Simulation summary

With r2SCAN, we obtain for an O atom (bonded to 2 In, 1 Ga and 1 Zn; 2.85 Å from the defect) at an O vacancy holding one H (charge +1; as H on metal; the missing O was bonded to 3 In and 1 Ga; nearest metals Ga at 1.8 Å, In at 2.2 Å, In at 2.3 Å, In at 2.3 Å and In at 3.4 Å) in amorphous oxide with a metal composition of In:Ga:Zn = 5:1:3 (remark: such values missed their lab check; a learned potential made the glass) a NQCC C_Q for ¹⁷O of 2.65 MHz and a quadrupole asymmetry parameter η of 0.59.

With LAK on r²SCAN geometries, we obtain for an O atom (bonded to 2 Ga and 2 Zn; 3.94 Å from the defect) at interstitial H (charge -1; as H on metal; nearest metals Ga at 1.6 Å, Ga at 2.1 Å, Ga at 2.9 Å, Zn at 3.1 Å and Zn at 3.2 Å) in Ga-Zn-O in the amorphous phase (Ga:Zn at. ratio 2:1) (remark: such values missed their lab check; a learned potential made the glass; usually not the lowest form at this charge; includes a lasting rearrangement of the glass) a NQCC C_Q for ¹⁷O of -3.80 MHz.

With DD-PBE0 on HSE06 geometries, we obtain for an interstitial nitrogen atom adjacent to an interstitial nitrogen atom in monoclinic HfO2 (P2_1/c) (defect charge -1, electron spin 1/2, point symmetry close to Ci) a spin population summed over all Hf atoms of 0.20 electrons, a spin population summed over all N atoms of 0.71 electrons and a spin population summed over all O atoms of 0.09 electrons.

Calculations on the product-side complex along the gas-phase abstraction path from TiCl4 + SiH3 to TiCl3 + SiH3Cl (doublet state) with r²SCAN-D4//ωB97X-D3(BJ) (remark: not checked against measurements) yield an enthalpy relative to the separated reactants at 298 K of -74.7 kJ/mol.

Calculations on an O atom (bonded to 1 In and 3 Zn; 3.92 Å from the defect) at an O vacancy holding one H (charge -1; as H on metal; the missing O was bonded to 3 In and 1 Zn; nearest metals In at 1.7 Å, In at 2.3 Å, In at 2.5 Å, In at 2.5 Å and Zn at 3.5 Å) in In-Zn-O in the amorphous phase (In:Zn at. ratio 1:1) with HSE06 on r²SCAN geometries (remark: such values missed their lab check; a learned potential made the glass; it may ionize in a larger cell; metals trap two of the electrons, and in HSE06 such forms are almost never as stable as charge +1; the sign means little, as η is near 1) yield a NQCC C_Q for ¹⁷O of -2.58 MHz.

With TASK on r²SCAN+rVV10 geometries, we obtain for a shorted capacitor of polar (Pca21) ZrO2 (111) between Rh(111) electrodes (6 cation planes thick, fcc Rh strained to fit the film, abrupt single-domain model, polarization counted from cubic fluorite) (remark: not checked against measurements) an electric field in the film perpendicular to the interfaces (positive in the polarisation direction) of 0.9 MV/cm.

Calculations on Mo(NH)Br* → MoNBr* + H* on the Mo/N-terminated β-Mo2N(001) surface with harmonic transition-state theory on rev-vdW-DF2 (remark: this method missed its lab check on barriers) yield a 200 °C forward rate constant, log10(k/s⁻¹) of 3.3, a 300 °C forward rate constant, log10(k/s⁻¹) of 5.0, a 400 °C forward rate constant, log10(k/s⁻¹) of 6.2 and a lg(k_rev/s⁻¹) at 300 °C, site-normalised, unit coverages of 3.7.

With RPBE//rev-vdW-DF2, we obtain for the reaction H2O* + Cl* → HCl* + OH* on Si-terminated tetragonal MoSi2(112) (remark: a lower minimum lies just before the saddle) an activation barrier with respect to the separately adsorbed reactants of 0.40 eV.

With CCSD(T)//ωB97X-D3(BJ), we obtain for the vapor-phase elimination of atomic Br from SnF3Br to give SnF3 (remark: not checked against measurements) a 0 K bond dissociation energy of 3.11 eV.

Calculations on a Ga atom (bonded to 5 O at 1.86 to 2.07 Å) in Ga-Zn-O in the amorphous phase (Ga:Zn at. ratio 5:1) (quenched structure 2, no defects) with LAK on r²SCAN geometries (remark: such values missed their lab check; a learned potential made the glass) yield a NQCC C_Q for Ga-71 of -17.5 MHz.

Calculations on HfCl4 adsorbed on a full inhibitor layer of 1,2-ethanedithiol (bound by ethanedithiol + NH2* → C2H5S2* + NH3; 3.4 per nm²), less one molecule per cell, on a-Si3N4 slab terminated by NH2 (4.3 nm⁻²) and NH (4.3 nm⁻²) (1.16 nm² surface unit cell, gas-phase pressure of 10 Pa) with transition-state theory on HSE06-D3(BJ)//r²SCAN+rVV10 (remark: not checked against measurements; one patch of a glass that a learned potential made; the reference layer relaxed to a lower form; the slab has a lower form; with estimated vibrations) yield a log10 of the equilibrium fractional coverage by the intact molecule at 250 °C, ignoring reactions of 0.0.

With ωB97M-V//ωB97X-D3(BJ), we obtain for PtOCl2⁻(g) → PtOCl(g) + Cl⁻(g) (remark: not checked against measurements; a ground state's spin is unsure; spin-contaminated) a ΔE_diss(0 K) of 2.38 eV.

Calculations on transition state 3 in the aqueous-phase Si–O scission of the SiO2 model cluster Si(OSiH3)2Cl-OSiH3 by HF (3 further explicit waters, etchant at 1 mol/L, associative path; at this point: Si-O breaks) with B3LYP-D4/C-PCM yield a Si-O bond distance (bond to the leaving group) of 2.290 angstrom and a magnitude of the imaginary wavenumber of 142 cm^-1.

Calculations on F on O's site next to a vacancy of Si in Si2N2O (Cmc21) (charge -2, spin 1/2, about C1 symmetry, nucleus: F with 1 Si at 1.58 Å, part of the defect, 3.0 Å from the atom with the most spin) with PBEsol on HSE06 geometries (remark: in a test radical the isotropic part was over 25% off the all-electron value) yield a ¹⁹F isotropic hfc constant of -8.34 MHz and an anisotropic ¹⁹F hyperfine constant b (A∥ = a + 2b) of 2.45 MHz.

Calculations on W adatom on a free-standing graphene monolayer with one missing C atom with rev-vdW-DF2 on r²SCAN+rVV10 geometries (remark: not checked against measurements; leaving the opening costs more) yield an activation energy for penetration of the sheet from the site where it lands of 4.15 eV.

Calculations on a (100)-oriented freestanding β-Ga2O3 (C2/m) film 6 cation layers thick (indexed on a 12.2 × 3.0 × 5.8 Å cell, 2×1 cell, with 1 × (O added as a peroxide) on each face per 35 Å² cell) with one-shot HSE06 on r²SCAN+rVV10 orbitals and geometries (remark: not checked against measurements; the k-mesh can miss a band edge) yield an electron affinity E_vac − EC (bulk EC, avg. of both faces) of 4.68 eV.

With HSE06 ΔSCF on r²SCAN geometries, we obtain for an O atom (of a hydroxyl; neighbours Zn at 2.06 Å (which has 4 O), In at 2.23 Å (6 O), In at 2.28 Å (5 O); H at 0.982 Å; 0.98 Å from the defect) at interstitial H (charge +1; as a hydroxyl; nearest metals In at 2.4 Å, Zn at 2.5 Å, In at 2.6 Å, Zn at 2.9 Å and In at 3.2 Å) in In-Zn-O in the amorphous phase (In:Zn at. ratio 5:1) (remark: a learned potential made the glass; without the cell's charged background, about 0.2 eV higher per unit of positive charge) an O 1s core-level binding energy shift relative to the O average in the defect-free film of 1.82 eV.

With RPBE//r²SCAN+rVV10, we obtain for WCl5 adsorbed on clean W(110) surface (1.13 nm² surface unit cell) (remark: not checked against measurements; a lower, reacted state exists) a molecular adsorption energy (negative if bound) of -3.55 eV.

With ωB97M-V//ωB97X-D3(BJ), we obtain for HfF3Cl⁺ → HfF2Cl⁺ + F (gas phase) (remark: not checked against measurements) a ΔE_diss(0 K) of 2.78 eV.

With r2SCAN, we obtain for a fluorine substitutional on oxygen in alpha-quartz GeO2 (net charge -1 e) (remark: such values missed their lab check) an initial-state O 1s BE shift vs. pristine bulk (one atom at 3.1 Å from the defect center, lower-valued of 2 distinct environments there) of -0.77 eV, an initial-state O 1s core-level shift (CLS, binding-energy scale) from pristine bulk for one atom in the shell 3.1 Å from the defect center, higher in value of the shell's 2 site classes of -0.61 eV, an initial-state Ge 2p BE shift vs. pristine bulk (one atom, 3.1 Å from defect center) of -0.72 eV, an initial-state O 1s BE shift vs. pristine bulk (one atom at 3.2 Å from the defect center, lower-valued of 2 distinct environments there) of -1.34 eV, an initial-state O 1s core-level shift (CLS, binding-energy scale) from pristine bulk for one atom in the shell 3.2 Å from the defect center, higher in value of the shell's 2 site classes of -0.52 eV and an initial-state O 1s BE shift vs. pristine bulk (one atom at 3.4 Å from the defect center, lower-valued of 2 distinct environments there) of -0.79 eV.

With B2GP-PLYP-D3(BJ)//ωB97X-D3(BJ), we obtain for gaseous Mo(OH)3 (name: trihydroxomolybdenum) (remark: not checked against measurements; a ground state's spin is unsure) an AIE of 7.42 eV.

With r²SCAN+rVV10, we obtain for Ba-doped SrTiO3 perovskite (3 Ba replacing Sr per 4 f.u.) (lowest arrangement found, (001) film clamped to the lattice of SrVO3, space group P4mm) (remark: not checked against measurements; functionals give different forms of the perovskite cell; for one orientation of the dopants) an average bond length at the Ba sites of 2.787 angstrom, a min. Ba bond length of 2.707 angstrom, an effective coordination number of Ba of 11.2, a maximum Ba displacement from the ideal position of 0.20 angstrom, an average bond length at the Sr sites of 2.727 angstrom and a min. Sr bond length of 2.632 angstrom.

With harmonic transition-state theory on RPBE//rev-vdW-DF2, we obtain for the reaction Si2H6* → SiH3SiH2* + H* on Si-terminated NiSi2(111) (remark: the reactant is unbound in this method, so this means little) a 200 °C forward rate constant, log10(k/s⁻¹) of 5.7, a 300 °C forward rate constant, log10(k/s⁻¹) of 6.8 and a 400 °C forward rate constant, log10(k/s⁻¹) of 7.6.

Calculations on tin cluster (n = 4) on a bare MgO(100) substrate (unreacted with the surface) with PBEsol (remark: the same calculation in r2SCAN+rVV10 missed its lab check; the flat form isn't level) yield an energy of the heaped or upright form less the flat-lying form of 1.62 eV.

Calculations on N on O's site in amorphous InGaZnO4 of low density (4.75 g/cm³) (at an O site originally bonded to Ga at 1.88 Å, Zn at 2.01 Å, In at 2.26 Å, In at 2.45 Å, Fermi level at the conduction band minimum, against ½N2 and ½O2) with DD-PBE0 (remark: a learned potential made the glass; not checked against measurements, and a related check on crystals missed; a single hole may be bound too weakly; one site in one model) yield a formation energy at charge 0 of 4.44 eV.

Calculations on the dissociative attachment process e + SeHBr → H⁻ + SeBr in the gas phase with B2GP-PLYP-D3(BJ)//ωB97X-D3(BJ) (remark: not checked against measurements) yield a thermochemical threshold at 0 K of 2.37 eV.

With r2SCAN, we obtain for Ru in bcc Mo at the Σ = 3 symmetric tilt boundary, GB plane (111), rotation axis [1-10] (substituted for Mo where the boundary is most open, one solute atom per 0.69 nm² of grain boundary) (remark: this method missed its lab check) an E_seg relative to a substitutional site in bulk Mo (negative if bound) of -0.81 eV.

Calculations on the reaction WF2(OH)(g) + e⁻ → WF2⁺(g) + OH(g) + 2e⁻ with PBE0-D3(BJ)//ωB97X-D3(BJ) (remark: not checked against measurements; a ground state's spin is unsure) yield a thermochemical threshold at 0 K of 12.87 eV.

With DD-r²SCAN, we obtain for an interstitial silver atom in quartz (SiO2) (P3_221) (spin magnetic moments of 1 and 0 μB in charge states +2 and +1, respectively) (remark: such values missed their lab check) a vertical emission energy for radiative electron capture at charge state +2 of 7.67 eV, a vertical defect-to-conduction-band transition energy, initial charge +1 of 10.31 eV, a vertical photoluminescence energy for hole capture at charge +1 of 0.27 eV and a vertical absorption energy for exciting a valence band electron to the defect at charge +2 of 2.91 eV.

With ωB97M-V//ωB97X-D3(BJ), we obtain for gaseous Ga(NEt2)3 (name: tris(diethylamido)gallium) (remark: not checked against measurements) an AIE of 6.91 eV, an EA_adiab of 0.01 eV and a VDE of the anion of 1.17 eV.

With RPBE//rev-vdW-DF2, we obtain for H2 adsorbed on Ru(0001) precovered with 2.0 tmm per nm² (1.02 nm² cell, tmm: trimethylenemethane) (remark: the same calculation in rev-vdW-DF2 missed its lab check on clean surfaces; it may split as it lands) a ΔE_ads relative to the clean surface (positive = weaker adsorption) of 0.09 eV.

With ωB97M(2)//PBE0-D3(BJ), we obtain for the gas-phase reaction [CuF]2 → 2 CuF (remark: not checked against measurements) an enthalpy of dissociation at 298 K of 187.3 kJ/mol.